First-principles data

PBEsol+D3 gives neutral In_i in In2Ga2BAs5 (space group Cm) (50-atom cell, μ_i = μ_i(pure element)) (remark: doubtful: it includes the strain energy of another functional's geometry) a formation energy of 1.2 eV. PET-OMat-S (machine-learned potential) predicts that Ti3Pt2NiGe3 (space group P3m1) has a volume of 17 Å³/atom. TM gives neutral In_As (site 2 of 2) in In6N3PAs2 (space group Cm) (36-atom host supercell) a calculated gap between filled and empty levels of 0.000 eV. HISS predicts that the (110) facet of BaCuBi (space group I4_1md) (film 10.0 angstroms in thickness) (remark: doubtful: it includes the strain energy of another functional's geometry) has a surface energy of 0.5 J/m2. DFT-LDA predicts that BaTl2W2O8 (space group R-3m) has a calculated band gap of 3.9 eV. MS0 gives the (001) surface of ScCo4Sn2Ge4 (space group I-42m) (12.4 Å film) a work function of 4.9 eV. MGGAC gives the (110) surface of MgHfZrPd (space group P4mm) (11.5 Å film) a density of states within about 0.2 eV of the Fermi level of 0.715 states/eV per atom. DFT (PBEsol) gives Ti4Ta4W3 (space group C2/m) a density of states within about 0.4 eV of the Fermi level of 1.137 states/eV per atom. TM predicts that ordered La2Br2.5Cl0.5 (space group C2/m) (remark: doubtful: it includes the strain energy of another functional's geometry) has a formation energy of -1.9 eV/atom. vdW-DF-cx predicts that the (001) facet of AuAl (space group P4/nmm) (film 10.5 angstroms in thickness) (remark: doubtful) has a work function of 4.0 eV. DFT (PBEsol) predicts that the (11-20) surface of Ba2PdSe (space group R-3m) (9.1 Å film) has an electron affinity of 2.6 eV. HSE06 hybrid DFT gives neutral Va_Al (4-fold site) in ordered Ga1.5Al0.5NP (space group P1) (32-atom host supercell) a calculated gap between filled and empty levels of 0.000 eV. SOGGA11 predicts that ordered PbSnTe1.5Se0.5 (space group Cm) has a hole mass (harmonic mean over directions) of 0.206 m_e. rMS-RPBEl gives NbPtCu4 (space group F-43m) (remark: doubtful: the average over energy may be far from the value at the Fermi level itself, and can even change the other way) a density of states within about 0.4 eV of the Fermi level of 0.472 states/eV per atom. DFT (PBEsol) gives Sr3Ca4 (space group I4/mmm) a density of states within about 0.4 eV of the Fermi level of 1.370 states/eV per atom. WC+SOC gives C15 TaV2 (space group Fd-3m) a density of states within about 0.4 eV of the Fermi level of 1.153 states/eV per atom. HSE06 hybrid DFT predicts that the (10-11) surface of GeSi5 (space group R32) (11.1 Å film, hydrogen-capped) has an electron affinity of 3.2 eV. optB88-vdW gives Lu substituting for Ti (8-fold site) in Ti5Sn3 (space group P63/mcm) (1 in 20) a density of states within about 0.4 eV of the Fermi level of 0.997 states/eV per atom. r2SCAN meta-GGA gives Re_Fe in CuAl2-type iron distannide (1 of 8 replaced) (remark: not the ground state) a density of states within about 0.4 eV of the Fermi level of 0.460 states/eV per atom, a spin polarisation near the Fermi level of -19.53 %, a net spin moment of the cell of 14.95 μB and a largest spin moment on one atom of 2.564 μB. r2SCAN meta-GGA gives the (010) surface of NiSbO2 (space group C2221) (8.4 Å film) a calculated band gap of 0.0 eV. HSE06 hybrid DFT predicts that the (010) facet of Zr2NiSi2 (space group C2/m) (film 7.7 angstroms in thickness) has a work function of 4.1 eV. DFT (PBEsol) predicts that the (100) facet of Cs2PdI2Cl4 (space group I4/mmm) (film 4.0 angstroms in thickness) has a calculated smallest direct gap of 1.071 eV. rVV10 predicts that neutral Va_Se (site 1 of 9) in HfPt4Se9Te (space group P3m1) (45-atom host supercell) has a density of states within about 0.4 eV of the Fermi level of 0.291 states/eV per atom. HISS predicts that Al_Cu in a sheet of Cu2CrSe4 (1 of 8 replaced) (remark: doubtful) has an ionization energy of 6.1 eV. HSE06 hybrid DFT predicts that Pb_Nb (site 1 of 3) in Zr3Nb3C2N4 (space group P4mm) (1 of 12 replaced) (remark: doubtful: it includes the strain energy of another functional's geometry) has a substitution energy of 6.1 eV. r2SCAN meta-GGA gives neutral Hf_Sc in LuScHfO5 (space group Cmc2_1) (32-atom host supercell) a mean outward shift of the defect site's first shell of neighbours of -0.031 Å and a largest shift of a host atom of 0.049 Å. DFT (PBEsol) predicts that Cu substituting for Ru in hcp Ru (space group P63/mmc) (under +1.6% of biaxial strain in the (0001) plane, 6.25% Cu) has a lattice constant a of 2.732 Å, a lattice constant c of 4.194 Å, a mean distance from the doped site to its 12 nearest neighbours of 2.684 Å and a change in volume per atom of -0.358 %. r2SCAN meta-GGA gives neutral Va_N (site 1 of 2) in In7N2PAs4 (space group Imm2) (28-atom host supercell) a mean outward shift of the defect site's first shell of neighbours of 0.168 Å and a largest shift of a host atom of 0.963 Å. HSE06 hybrid DFT predicts that the (100) facet of InMnF3 (space group Ama2) (film 6.1 angstroms in thickness) (remark: not the ground state) has a mean distance to the nearest neighbour of 2.051 Å, a distance between the film's outermost nuclei of 4.675 Å and a shortest distance between two atoms of 1.936 Å. GAM gives a nanosheet of ordered Hf0.5Ti0.5SSe (remark: doubtful) an electron affinity of 5.4 eV. vdW-DF3-opt1 gives a thin film exposing the (100) face of BaZnAl3 (about 13 Å thick, with cadmium in place of the outermost zinc) a calculated band gap of 0.0 eV. r2SCAN+D3(BJ)+SOC gives the (100) facet of α-sodium monouranate (film 14.2 angstroms in thickness) an ionization energy of 5.7 eV.